Computed values

defect complex of an oxygen vacancy and an added fluorine atom near the a-Al$_{2}$O$_{3}$/a-In$_{3}$GaZn$_{2}$O$_{8}$ heterointerface, 5.2 Å into the amorphous Al2O3 from interface 1 | r2SCAN meta-GGA (remark: one site in one model; a nearby site is lower; a lower state of another sort isn't counted; a lower structure may be missing; not checked against measurements) | binding energy relative to interstitial F 4.8 Å into amorphous Al$_{2}$O$_{3}$, bound positive, Fermi level at the amorphous In$_{3}$GaZn$_{2}$O$_{8}$ valence band edge 2.10 eV | fluorine binding energy with respect to interstitial F 4.8 Å into amorphous Al$_{2}$O$_{3}$ (positive = bound), Fermi level in the middle of the amorphous In$_{3}$GaZn$_{2}$O$_{8}$ band gap 2.10 eV | E$_{b}$(F) referenced to F interstitial 4.8 Å inside a-Al$_{2}$O$_{3}$, bound > 0, E$_{F}$ = E$_{C}$ of a-In$_{3}$GaZn$_{2}$O$_{8}$ 2.10 eV